{"compound": "SnIrO4", "space_group": "Pmmm", "method": "r²SCAN+rVV10", "calculated energy gap [eV]": 0.00}
{"compound": "hexagonal AlZr3N5", "space_group": "P-6m2, No. 187", "method": "DFT (r2SCAN)", "ΔHf [eV atom⁻¹]": -1.47}
{"compound": "monoclinic CoMn2O5", "space_group": "P21, No. 4", "method": "r²SCAN+U", "ΔHf [eV atom⁻¹]": -1.68}
{"compound": "tetragonal Ti5Co2ZnC5", "space_group": "P4/mmm, No. 123", "method": "DFT (r2SCAN)", "magnetic moment [μB/atom]": 0.00}
{"compound": "monoclinic AlGe5Bi2", "space_group": "Cm, No. 8", "method": "r²SCAN+rVV10", "V/N [A^3/atom]": 25.5}
{"compound": "orthorhombic TaCuSi", "space_group": "Pnma, No. 62", "method": "a learned potential, on a structure that the potential relaxed and DFT didn't", "MLIP-relaxed volume (no DFT relaxation) [A^3/atom]": 13.76, "MLIP formation energy (MLIP-relaxed structure, no DFT relaxation) [eV atom⁻¹]": -0.392, "energy relative to competing phases from a machine-learning potential, on a geometry optimized with the potential but not with DFT [meV per atom]": 24}
{"compound": "tetragonal NbO(AsO4)", "space_group": "P4/n, No. 85", "method": "DFT (r2SCAN)", "V/N [A^3/atom]": 12.6}
{"compound": "Sr4Ru2TeO12", "space_group": "C2/m", "method": "hybrid DFT (HSE06)", "calculated Eg^dir [eV]": 2.70}
{"compound": "rhombohedral InRhF6", "space_group": "R-3, No. 148", "method": "the RPA on formation and cohesion (on r²SCAN's orbitals)", "RPA cohesive energy [eV atom⁻¹]": 3.70}
{"compound": "monoclinic LiV8O12", "space_group": "Cc, No. 9", "method": "a study of an altermagnet's splitting in HSE06 (with r²SCAN+U's k-mesh correction)", "remark": "from a coarse k-mesh", "HSE06 mean altermagnetic band splitting [eV]": 0.050}
{"compound": "rhombohedral VMnH4", "space_group": "R-3m, No. 166", "method": "DFT (r2SCAN)", "magnetic moment [μB/atom]": 0.00}
{"compound": "rhombohedral Ir(NO2)3", "space_group": "R-3, No. 148", "method": "the RPA on formation and cohesion (on r²SCAN's orbitals)", "formation energy E_f at the RPA level [eV atom⁻¹]": -0.18, "RPA cohesive energy [eV atom⁻¹]": 3.81}
{"compound": "antipolar orthorhombic ZrO2(121) surface", "method": "DFT (r2SCAN)", "ionization potential [eV]": 7.05}
{"compound": "monoclinic LiCu3O4", "space_group": "C2/m, No. 12", "method": "r²SCAN+U", "density [g/cm3]": 5.60, "energy above the convex hull of competing phases [meV per atom]": 54}
{"compound": "monoclinic Li2GeS3", "space_group": "Cc, No. 9", "method": "r²SCANh", "hydrolysis energy (forming H2S) [eV per H₂O]": -0.03}
{"compound": "rhombohedral ZrNb2Fe5", "space_group": "R3m, No. 160", "method": "DFT (r2SCAN)", "density [g/cm3]": 7.97, "energy above the convex hull of competing phases [meV per atom]": 48, "cohesive energy Ec [eV atom⁻¹]": 5.28, "electronic density of states at the Fermi level N(EF) [per eV per atom]": 0.83}